[r2SCAN] Ru5Nb3MoTi [Pm]: ΔH_f = -0.30 eV/atom
[PET-OMat-S (machine-learned potential)] TlSe-type GaInSe2, (110) in-plane biaxial strain of +1.5%: E_strained − E_unstrained = 2.191 meV per atom, avg. in-plane stress (+ = tension) = 0.850 GPa
[Stillinger-Weber (force field)] Hg4S3Te [Cm]: minimum optical phonon frequency ω_min at the Γ point (imaginary modes negative) = 46.13 cm-1
[HSE06@PBE] rubidium hexafluoroarsenate [R-3], at 12 GPa: computed direct band gap = 7.771 eV
[PBE] beta-tridymite silica [P6_3/mmc], at 6 GPa: effective mass of electrons = 0.61 m_0; vs expt.: SiO2 (amorphous): electron mass = 0.5 m_e (film, tunnelling effective mass, thermally grown thin oxide, Fowler-Nordheim tunnelling)
[rev-vdW-DF2] MgSnO2 [P4mm]: computed direct band gap = 2.062 eV
[SevenNet-0 (machine-learned potential)] scandium niobate [P-4m2]: volume per atom = 10.7 A^3/atom
[LAK] VNbC2 [R-3m]: computed bandgap energy = 0.00 eV
[PBEsol] SnGeSi2O8 [P1], (001) in-plane biaxial strain of -1.2%: maximum first-shell O–neighbour separation r_max = 1.967 Å, out-of-plane strain ε_⊥ for the (001) orientation = 0.293 %
[PBE] Os2CdZn4Ga [R-3m], at 8 GPa: dilatation ΔV/V = -4.969 %
[BLYP] Ta4NbWCN5 [Pm], +0.75% uniaxial strain along [010]: electronic density of states near the Fermi level (within about 0.4 eV) = 0.153 states/eV per atom
[PET-OMat-S (machine-learned potential)] PbCsBrCl2 perovskite [P4/mmm]: volume per atom = 39.6 A^3/atom
[PBEsol] ZnMg5O6 [C2/m], -3.6% strain along [100], no Poisson relaxation: average distance from each atom to its closest neighbor = 2.034 Å, minimum first-shell coordination distance d_min of Zn = 2.055 Å, maximum first-shell Zn–neighbour separation r_max = 2.138 Å
[PBE] CuPt-ordered Ga2PAs, (0001) in-plane biaxial strain of +1.5%: m_h* (harmonic average over directions) = 0.102 m_0, E_strained − E_unstrained = 4.687 meV per atom, avg. in-plane stress (+ = tension) = 2.298 GPa
[PBE] Cr2Cu9Sb3 [Pm]: ΔH_f = 0.14 eV/atom
[PBE+D3(BJ)] Sn2S2SeTe [P3m1], -1.5% strain along [0001], no Poisson relaxation: electronic density of states near the Fermi level (within about 0.4 eV) = 0.262 states/eV per atom, E_strained − E_unstrained = 0.704 meV per atom, uniaxial stress σ (positive in tension) = -0.547 GPa
[PBEsol] Hf4TaC2N3 [R-3m], (0001) in-plane biaxial strain of +2.4%: lattice constant a = 3.264 Å, c-axis lattice parameter = 38.25 Å, ρ_calc = 13.56 g cm⁻³, average distance from each atom to its closest neighbor = 2.263 Å, minimum first-shell coordination distance d_min of N = 2.261 Å, maximum first-shell N–neighbour separation r_max = 2.319 Å
[LDA] Ti2NbHfSi4 [Pmmm], at 6 GPa: electronic density of states near the Fermi level (within about 0.2 eV) = 0.543 states/eV per atom
[MACE-MPA-0 (machine-learned potential)] Si3Ge3N8 [C2]: volume per atom = 10.7 A^3/atom
[SevenNet-0 (machine-learned potential)] AlTaS4 [I41md] (remark: without LO-TO splitting): ω_max(Γ) = 408 cm-1
[PBE+D3(BJ)] Bi2Sb2STe5 [Pm]: minimum first-shell coordination distance d_min of Bi = 2.758 Å, maximum first-shell Bi–neighbour separation r_max = 3.258 Å
[r2SCAN] NiSrNaF6 [P-31c]: highest spin moment of any atom = 1.000 Bohr magnetons
[MACE-MPA-0 (machine-learned potential)] TaSiCSn [P3m1]: volume per atom = 16.9 A^3/atom
[PET-OMAD-S (machine-learned potential)] GaInS2 [P4/mmm] (remark: without LO-TO splitting): ω_max(Γ) = 239 cm-1